{"formula": "AgAl2Zn", "sg": "R-3m", "xc": "r²SCAN", "plasma frequency [eV]": 7.5, "root mean square electron velocity on the Fermi surface [×10⁶ m/s]": 1.15, "N_↑(EF) + N_↓(EF) [per eV per atom]": 0.26, "electron–phonon mass-enhancement parameter λ": 0.40, "transport electron-phonon coupling constant": 0.40, "λtr-weighted median phonon energy [meV]": 15}
{"formula": "B8Nb7Ru6", "sg": "P6/m", "xc": "r²SCAN", "plasma frequency [eV]": 2.6, "root mean square electron velocity on the Fermi surface [×10⁶ m/s]": 0.26, "ω_log [meV]": 30, "λ-weighted rms phonon frequency √⟨ω²⟩ [meV]": 40, "Eliashberg function moment 2∫ω α²F(ω) dω [meV²]": 840, "phonon energy at which the cumulative electron-phonon coupling λ(ω) reaches half its total [meV]": 26}
{"formula": "B2 MgPr", "xc": "r²SCAN", "plasma frequency [eV]": 3.5, "root mean square electron velocity on the Fermi surface [×10⁶ m/s]": 0.36, "ω_log [meV]": 9.9, "λ-weighted rms phonon frequency √⟨ω²⟩ [meV]": 14, "Eliashberg function moment 2∫ω α²F(ω) dω [meV²]": 100, "phonon energy at which the cumulative electron-phonon coupling λ(ω) reaches half its total [meV]": 9.0}
{"formula": "GeHfSe", "sg": "P4/nmm", "xc": "r²SCAN", "plasma frequency [eV]": 2.7, "root mean square electron velocity on the Fermi surface [×10⁶ m/s]": 0.72, "N_↑(EF) + N_↓(EF) [per eV per atom]": 0.10, "electron–phonon mass-enhancement parameter λ": 0.11, "transport electron-phonon coupling constant": 0.13, "λtr-weighted median phonon energy [meV]": 20}
{"formula": "CaIn", "sg": "I4/mmm", "xc": "r²SCAN", "plasma frequency [eV]": 4.1, "root mean square electron velocity on the Fermi surface [×10⁶ m/s]": 0.67, "N_↑(EF) + N_↓(EF) [per eV per atom]": 0.40, "electron–phonon mass-enhancement parameter λ": 0.33, "transport electron-phonon coupling constant": 0.36, "λtr-weighted median phonon energy [meV]": 9.5}
{"formula": "WP2", "sg": "C2/m", "xc": "r²SCAN", "plasma frequency [eV]": 2.9, "root mean square electron velocity on the Fermi surface [×10⁶ m/s]": 0.45, "N_↑(EF) + N_↓(EF) [per eV per atom]": 0.24, "electron–phonon mass-enhancement parameter λ": 0.37, "transport electron-phonon coupling constant": 0.38, "λtr-weighted median phonon energy [meV]": 25}
{"formula": "NSr2", "sg": "R-3m", "xc": "r²SCAN", "ωp (E ∥ a) [eV]": 3.1, "ħω_p,c [eV]": 0.96}
{"formula": "Al3B2Ru4", "sg": "P4/mmm", "xc": "r²SCAN", "plasma frequency [eV]": 3.4, "root mean square electron velocity on the Fermi surface [×10⁶ m/s]": 0.46, "ω_log [meV]": 24, "λ-weighted rms phonon frequency √⟨ω²⟩ [meV]": 32, "Eliashberg function moment 2∫ω α²F(ω) dω [meV²]": 310, "phonon energy at which the cumulative electron-phonon coupling λ(ω) reaches half its total [meV]": 20}
{"formula": "Hf2NZr", "sg": "Cmmm", "xc": "PBEsol + SOC", "plasma frequency [eV]": 3.6, "root mean square electron velocity on the Fermi surface [×10⁶ m/s]": 0.47, "ω_log [meV]": 20, "λ-weighted rms phonon frequency √⟨ω²⟩ [meV]": 30, "Eliashberg function moment 2∫ω α²F(ω) dω [meV²]": 220, "phonon energy at which the cumulative electron-phonon coupling λ(ω) reaches half its total [meV]": 19}
{"formula": "Heusler Ni2ScSn", "xc": "r²SCAN", "plasma frequency [eV]": 3.9, "root mean square electron velocity on the Fermi surface [×10⁶ m/s]": 0.41, "ω_log [meV]": 12, "λ-weighted rms phonon frequency √⟨ω²⟩ [meV]": 14, "Eliashberg function moment 2∫ω α²F(ω) dω [meV²]": 91, "phonon energy at which the cumulative electron-phonon coupling λ(ω) reaches half its total [meV]": 11}
{"formula": "rock-salt AsSc", "xc": "r²SCAN", "plasma frequency [eV]": 2.6, "root mean square electron velocity on the Fermi surface [×10⁶ m/s]": 0.71, "N_↑(EF) + N_↓(EF) [per eV per atom]": 0.11, "electron–phonon mass-enhancement parameter λ": 0.10, "transport electron-phonon coupling constant": 0.11, "λtr-weighted median phonon energy [meV]": 28}
{"formula": "Cu2GaLaSi", "sg": "P4/nmm", "xc": "r²SCAN", "ωp (E ∥ a) [eV]": 5.4, "ħω_p,c [eV]": 4.7}
{"formula": "AsPt5Zn", "sg": "P4/mmm", "xc": "r²SCAN", "ωp (E ∥ a) [eV]": 4.3, "ħω_p,c [eV]": 4.5}
{"formula": "Nb5Ge3", "sg": "I4/mcm", "xc": "r²SCAN", "plasma frequency [eV]": 3.7, "root mean square electron velocity on the Fermi surface [×10⁶ m/s]": 0.46, "N_↑(EF) + N_↓(EF) [per eV per atom]": 0.42, "electron–phonon mass-enhancement parameter λ": 0.43, "transport electron-phonon coupling constant": 0.42, "λtr-weighted median phonon energy [meV]": 19}
{"formula": "MgRu4Ta3", "sg": "I4/mmm", "xc": "PBEsol + SOC", "ωp (E ∥ a) [eV]": 3.8, "ħω_p,c [eV]": 2.4}
{"formula": "CaGaN", "sg": "P4/nmm", "xc": "r²SCAN", "plasma frequency [eV]": 4.2, "root mean square electron velocity on the Fermi surface [×10⁶ m/s]": 0.88, "N_↑(EF) + N_↓(EF) [per eV per atom]": 0.14, "electron–phonon mass-enhancement parameter λ": 0.29, "transport electron-phonon coupling constant": 0.23, "λtr-weighted median phonon energy [meV]": 14}
{"formula": "Mn2As", "sg": "P4/nmm", "xc": "GGA-PBEsol", "plasma frequency per spin channel [eV]": 1.1, "DOS at EF per spin channel [per eV per atom]": 0.24, "λep in each spin channel": 0.36, "electron–phonon transport coupling constant λtr for carriers of either spin": 0.36}
{"formula": "CaLiPb", "sg": "P-6m2", "xc": "PBEsol + SOC", "plasma frequency [eV]": 2.1, "root mean square electron velocity on the Fermi surface [×10⁶ m/s]": 0.37, "N_↑(EF) + N_↓(EF) [per eV per atom]": 0.32, "electron–phonon mass-enhancement parameter λ": 0.28, "transport electron-phonon coupling constant": 0.30, "λtr-weighted median phonon energy [meV]": 8.6}
{"formula": "Ru3Ta", "sg": "I4/mmm", "xc": "r²SCAN", "ωp (E ∥ a) [eV]": 6.4, "ħω_p,c [eV]": 5.3}
{"formula": "CrB-type BTa", "xc": "PBEsol + SOC", "plasma frequency [eV]": 4.5, "root mean square electron velocity on the Fermi surface [×10⁶ m/s]": 0.66, "N_↑(EF) + N_↓(EF) [per eV per atom]": 0.20, "electron–phonon mass-enhancement parameter λ": 0.23, "transport electron-phonon coupling constant": 0.22, "λtr-weighted median phonon energy [meV]": 23}
{"formula": "LaRh6Si4", "sg": "P-6m2", "xc": "r²SCAN", "plasma frequency [eV]": 3.4, "root mean square electron velocity on the Fermi surface [×10⁶ m/s]": 0.46, "N_↑(EF) + N_↓(EF) [per eV per atom]": 0.31, "electron–phonon mass-enhancement parameter λ": 0.22, "transport electron-phonon coupling constant": 0.23, "λtr-weighted median phonon energy [meV]": 21}
{"formula": "Sc2Rh5SiB2", "sg": "P4/mbm", "xc": "r²SCAN", "plasma frequency [eV]": 3.2, "root mean square electron velocity on the Fermi surface [×10⁶ m/s]": 0.52, "ω_log [meV]": 17, "λ-weighted rms phonon frequency √⟨ω²⟩ [meV]": 25, "Eliashberg function moment 2∫ω α²F(ω) dω [meV²]": 170, "phonon energy at which the cumulative electron-phonon coupling λ(ω) reaches half its total [meV]": 14}
{"formula": "Pt3Sn4", "sg": "R-3m", "xc": "r²SCAN", "plasma frequency [eV]": 6.1, "root mean square electron velocity on the Fermi surface [×10⁶ m/s]": 0.99, "N_↑(EF) + N_↓(EF) [per eV per atom]": 0.31, "electron–phonon mass-enhancement parameter λ": 0.44, "transport electron-phonon coupling constant": 0.42, "λtr-weighted median phonon energy [meV]": 8.0}
{"formula": "N4OTi8", "sg": "P-4m2", "xc": "r²SCAN", "plasma frequency [eV]": 2.9, "root mean square electron velocity on the Fermi surface [×10⁶ m/s]": 0.25, "ω_log [meV]": 24, "λ-weighted rms phonon frequency √⟨ω²⟩ [meV]": 34, "Eliashberg function moment 2∫ω α²F(ω) dω [meV²]": 810, "phonon energy at which the cumulative electron-phonon coupling λ(ω) reaches half its total [meV]": 25}